Relaxed structures from a DFT study of the aqueous equilibrium [Ru(CH2N5)(H2O)5]⁺ + CH2N5⁻ ⇌ [Ru(CH2N5)2(H2O)4] + H2O; ligand, in any protonation state: 5-aminotetrazolate

They can include metastable forms and fragments. Learned potentials proposed many of the starting structures.

A dissolved species (2 C, 12 H, 10 N, 4 O and 1 Ru atoms, singlet), relaxed in B3LYP-D4 in a continuum of water:
29
pbc="F F F"
Ru -1.038 0.124 0.126
N 0.588 -1.601 -2.359
C -0.078 -2.367 -1.407
N -0.71 -1.815 -0.358
N -1.247 -2.838 0.332
N -0.967 -3.949 -0.291
N -0.229 -3.693 -1.387
H 1.335 -1.05 -1.909
H 0.962 -2.168 -3.119
N 3.413 2.665 1.463
C 2.596 1.745 0.846
N 1.268 1.683 1.02
N 0.902 0.608 0.293
N 1.937 0.059 -0.281
N 3.035 0.756 0.052
H 2.956 3.534 1.728
H 4.307 2.814 1.002
O -1.167 -0.465 2.179
O -3.177 -0.317 -0.055
O -1.044 0.633 -1.96
O -1.37 2.224 0.66
H -0.375 -0.254 2.701
H -1.246 -1.437 2.208
H -3.356 -1.265 0.066
H -3.728 0.127 0.61
H -0.616 1.484 -2.149
H -0.491 -0.051 -2.417
H -1.987 2.356 1.397
H -0.476 2.462 1.009

A dissolved species (2 C, 12 H, 10 N, 4 O and 1 Ru atoms, singlet), relaxed in B3LYP-D4 in a continuum of water:
29
pbc="F F F"
Ru -1.046 0.127 0.185
N 0.505 -1.592 -2.35
C -0.147 -2.36 -1.39
N -0.752 -1.811 -0.325
N -1.277 -2.834 0.374
N -1.015 -3.944 -0.26
N -0.303 -3.686 -1.373
H 1.275 -1.063 -1.913
H 0.848 -2.154 -3.128
N 3.464 2.569 1.502
C 2.624 1.673 0.881
N 1.297 1.629 1.072
N 0.903 0.572 0.334
N 1.922 0.015 -0.263
N 3.035 0.689 0.065
H 3.025 3.441 1.787
H 4.354 2.711 1.03
O -1.159 -0.504 2.229
O -3.196 -0.262 0.024
O -1.068 0.666 -1.893
O -1.356 2.196 0.839
H -0.359 -0.311 2.746
H -1.238 -1.477 2.227
H -3.401 -1.207 0.13
H -3.726 0.186 0.702
H -0.62 1.507 -2.082
H -0.539 -0.03 -2.365
H -0.431 2.445 1.081
H -1.619 2.809 0.133

A dissolved species (2 C, 12 H, 10 N, 4 O and 1 Ru atoms, singlet), relaxed in B3LYP-D4 in a continuum of water:
29
pbc="F F F"
Ru -0.942 0.155 0.226
N 0.543 -1.584 -2.331
C -0.139 -2.341 -1.384
N -0.717 -1.787 -0.306
N -1.29 -2.799 0.37
N -1.081 -3.906 -0.288
N -0.358 -3.658 -1.395
H 1.325 -1.081 -1.885
H 0.872 -2.147 -3.114
N 3.639 2.545 1.396
C 2.772 1.645 0.82
N 1.448 1.634 1.031
N 1.022 0.561 0.337
N 2.02 -0.038 -0.253
N 3.152 0.624 0.035
H 3.22 3.435 1.657
H 4.523 2.655 0.905
O -0.97 -0.501 2.266
O -3.098 -0.181 0.085
O -0.926 0.742 -1.841
O -1.193 2.23 0.887
H -1.227 -1.442 2.269
H -1.633 -0.051 2.816
H -3.329 -1.115 0.225
H -3.622 0.309 0.74
H -0.475 0.009 -2.334
H -1.824 0.79 -2.21
H -0.254 2.457 1.097
H -1.459 2.841 0.18

A dissolved species (2 C, 12 H, 10 N, 4 O and 1 Ru atoms, singlet), relaxed in B3LYP-D4 in a continuum of water:
29
pbc="F F F"
Ru -0.234 -0.686 -0.209
N -0.01 0.717 2.928
C 1.125 0.069 2.45
N 1.174 -0.486 1.228
N 2.405 -1.013 1.109
N 3.055 -0.807 2.221
N 2.283 -0.126 3.087
H 0.095 1.016 3.896
H -0.244 1.516 2.318
N -0.556 1.307 -2.93
C -0.486 1.963 -1.702
N -0.335 1.318 -0.532
N -0.376 2.273 0.415
N -0.563 3.428 -0.161
N -0.633 3.272 -1.495
H -0.732 1.954 -3.698
H 0.285 0.761 -3.129
O 1.416 -0.854 -1.582
O -0.188 -2.857 0.051
O -1.768 -0.929 -1.768
O -1.803 -0.609 1.253
H 2.191 -1.048 -1.015
H 1.347 -1.607 -2.192
H 0.66 -3.174 0.404
H -0.854 -3.171 0.684
H -1.579 -0.227 -2.438
H -1.709 -1.772 -2.244
H -1.417 -0.184 2.061
H -2.548 -0.044 0.989

A dissolved species with 12 outer waters (2 C, 36 H, 10 N, 16 O and 1 Ru atoms, singlet), relaxed in B3LYP-D4 in a continuum of water:
65
pbc="F F F"
Ru -0.169 0.135 -0.808
N 1.433 -1.22 -3.544
C 0.765 -2.109 -2.715
N 0.141 -1.726 -1.583
N -0.435 -2.836 -1.103
N -0.176 -3.829 -1.904
N 0.58 -3.414 -2.929
H 2.171 -0.719 -3.039
H 1.814 -1.677 -4.371
N 4.162 3.037 -0.014
C 3.41 1.977 -0.479
N 2.072 1.971 -0.484
N 1.757 0.712 -0.849
N 2.835 0.014 -1.079
N 3.909 0.792 -0.854
H 3.746 3.952 -0.181
H 5.14 3.009 -0.297
O 0.093 -0.509 1.229
O -2.296 -0.325 -0.734
O -0.445 0.82 -2.827
O -0.561 2.138 0.002
H 1.043 -0.49 1.537
H -0.268 -1.406 1.447
H -2.489 -1.262 -0.899
H -2.753 -0.101 0.125
H -0.063 1.733 -2.921
H 0.123 0.25 -3.392
H -0.865 2.051 0.941
H 0.361 2.49 0.047
O -1.144 -2.893 1.532
H -1.036 -2.939 0.542
H -0.75 -3.743 1.846
O -0.159 -5.412 2.045
H -0.245 -5.747 1.116
H 0.787 -5.47 2.247
O -3.546 -2.189 2.561
H -2.674 -2.5 2.201
H -3.459 -2.247 3.524
O 3.218 2.225 2.727
H 2.343 2.674 2.807
H 3.638 2.616 1.933
O -3.698 1.665 -2.275
H -3.127 2.447 -2.127
H -3.227 0.94 -1.819
O 2.6 -0.378 2.133
H 2.839 0.565 2.33
H 3.195 -0.641 1.414
O -1.233 1.467 2.551
H -0.726 0.671 2.26
H -2.165 1.218 2.361
O -1.88 3.791 -1.698
H -2.222 4.599 -1.287
H -1.489 3.259 -0.962
O 0.645 3.309 -2.826
H 1.187 3.126 -2.035
H -0.176 3.719 -2.476
O -0.467 -6.244 -0.567
H -0.412 -5.43 -1.136
H -1.352 -6.606 -0.725
O 0.724 3.409 3.08
H -0.02 2.788 2.92
H 0.567 4.144 2.469
O -3.527 0.299 1.562
H -3.619 -0.592 2
H -4.426 0.641 1.449

A dissolved species with 12 outer waters (2 C, 36 H, 10 N, 16 O and 1 Ru atoms, singlet), relaxed in B3LYP-D4 in a continuum of water:
65
pbc="F F F"
Ru -0.698 -0.947 0.03
N -0.324 0.281 3.243
C 0.68 -0.54 2.759
N 0.687 -1.072 1.523
N 1.79 -1.844 1.471
N 2.405 -1.794 2.614
N 1.74 -0.977 3.446
H -0.158 0.576 4.203
H -0.5 1.088 2.623
N -0.558 1.317 -2.506
C -0.602 1.838 -1.232
N -0.606 1.088 -0.111
N -0.72 1.962 0.904
N -0.808 3.17 0.426
N -0.734 3.129 -0.916
H -0.435 2.019 -3.233
H 0.094 0.533 -2.592
O 0.789 -1.039 -1.49
O -0.929 -3.128 0.048
O -2.229 -0.829 -1.565
O -2.246 -0.859 1.537
H 1.676 -0.695 -1.209
H 0.923 -1.905 -1.945
H -0.059 -3.609 0.067
H -1.452 -3.429 0.833
H -1.933 -0.157 -2.213
H -2.255 -1.686 -2.054
H -1.881 -0.423 2.34
H -3.002 -0.301 1.196
O -3.804 3.195 0.621
H -2.856 3.42 0.675
H -4.148 3.751 -0.095
O -2.478 -3.498 2.226
H -2.606 -2.529 2.098
H -3.344 -3.898 2.055
O 0.602 5.341 -1.833
H 0.015 4.566 -1.617
H 0.639 5.37 -2.801
O -1.824 -3.372 -2.474
H -1.616 -3.49 -1.513
H -2.483 -4.045 -2.699
O 1.579 -4.117 -0.107
H 1.841 -3.277 0.35
H 1.598 -3.923 -1.064
O 3.188 2.07 -2.727
H 3.075 2.846 -2.115
H 2.353 2.016 -3.218
O 3.044 0.201 -0.787
H 3.869 -0.296 -0.687
H 3.183 0.83 -1.545
O 2.52 -0.422 6.043
H 2.233 -0.643 5.114
H 2.168 -1.142 6.587
O 2.895 4.045 -0.887
H 2.626 3.47 -0.135
H 2.088 4.538 -1.164
O -4.108 0.466 0.206
H -3.97 1.441 0.267
H -3.635 0.17 -0.595
O 0.935 -3.425 -2.79
H -0.039 -3.527 -2.895
H 1.307 -3.418 -3.684
O 2.413 2.125 1.12
H 1.474 2.026 1.345
H 2.61 1.366 0.526
